At the GGA-PBEsol level, a substitutional indium impurity at the gallium site (site 2 of 3) in Ca2Zn3Ga4Si (C222, No. 21) (substituted fraction x = 1/12) shows a density of states within about 0.4 eV of the Fermi level of 0.253 states/eV per atom.
According to HSE, FeGe2 (I4/mcm, No. 140) has a density of states within about 0.4 eV of the Fermi level of 0.259 states/eV per atom, a spin polarisation near the Fermi level of 22.84 % and a largest spin moment on one atom of 2.687 μB. Measurements on it find an ordered moment of 1 μB (for Fe, 4.2 K, approximate).
According to GGA-PBEsol, a neutral vacancy on the molybdenum sublattice (site 2 of 2) in Mo2Rh5Co (Amm2, No. 38) (cell size N_atoms = 32) (remark: doubtful) has a density of states within about 0.4 eV of the Fermi level of 0.872 states/eV per atom, a spin polarisation near the Fermi level of -1.67 %, a net spin moment of the cell of 0.427 μB and a largest spin moment on one atom of 1.020 μB.
According to HSE12s, Os substituting for Ru in Ca2Ru2O7 (Fd-3m) (1 in 8) (remark: doubtful: the cells may be in different spin or electronic states, so their differences needn't come from the stated change) has a density of states within about 0.4 eV of the Fermi level of 0.051 states/eV per atom and a net spin moment of the cell of 0.000 μB.
According to mBEEF, a neutral yttrium-on-scandium antisite in Y2Sc2Ge2N (I4/mmm, No. 139) (cell size N_atoms = 35) has a density of states within about 0.4 eV of the Fermi level of 0.592 states/eV per atom.
According to GGA-PBEsol, a neutral vacancy on the ruthenium sublattice (next to 6 Ru and 8 Ti) in Ti5Ru8Al3 (P2/m, No. 10) (cell size N_atoms = 32) has a density of states within about 0.4 eV of the Fermi level of 0.518 states/eV per atom.
At the r²SCAN level, a substitutional molybdenum impurity at the tantalum site in TiTa2W3 (P4/mmm, No. 123) (substituted fraction x = 1/8) shows a density of states within about 0.4 eV of the Fermi level of 0.967 states/eV per atom.
At the r2SCAN-L level, a substitutional indium impurity at the gallium site (next to 6 Ga, 1 Rh, 4 Ru and 3 Sc) in ScRu2RhGa4 (R-3m, No. 166) (substituted fraction x = 1/16) shows a density of states within about 0.4 eV of the Fermi level of 0.405 states/eV per atom.
According to HSEsol, a substitutional nitrogen impurity at the carbon site (site 2 of 3) in Zr4Ta2C5 (C2/m, No. 12) (substituted fraction x = 1/15) has a density of states within about 0.4 eV of the Fermi level of 0.234 states/eV per atom.
According to GGA-PBEsol, WMo5N6 (R32) has a density of states within about 0.4 eV of the Fermi level of 0.543 states/eV per atom.
According to HSE, neutral interstitial vanadium in V5P3 (P63/mcm, No. 193) (cell size N_atoms = 32) has a density of states within about 0.4 eV of the Fermi level of 0.554 states/eV per atom.
At the r2SCAN+SOC level, a substitutional tungsten impurity at the tantalum site in TaMo3 (P4/nmm, No. 129) (substituted fraction x = 1/8) shows a density of states within about 0.4 eV of the Fermi level of 0.455 states/eV per atom.
At the GGA-PBEsol level, Mg15Rh3Cu2Hg (C2/m, No. 12) shows a density of states within about 0.4 eV of the Fermi level of 0.424 states/eV per atom and an energy of mixing from Mg5RhCu and Mg5RhHg in the P4/mmm structure of 2.022 meV/atom.
At the HISS level, CaRu2P2 (I4/mmm, No. 139) shows a density of states within about 0.4 eV of the Fermi level of 0.202 states/eV per atom.
At the AM05 level, TiWCu (P4/nmm, No. 129) shows a density of states within about 0.4 eV of the Fermi level of 0.542 states/eV per atom.
According to r2SCAN+D3(BJ), a neutral titanium-on-platinum antisite (site 1 of 2) in TiPt3Se8 (P-3m1, No. 164) (cell size N_atoms = 36) (remark: doubtful: the average over energy may be far from the value at the Fermi level itself, and can even change the other way) has a density of states within about 0.4 eV of the Fermi level of 0.296 states/eV per atom.